Calculated properties

According to r²SCAN+rVV10, the (101) surface of Al2TeO6 (P42/mnm) has a valence band maximum below the vacuum level of 7.44 eV.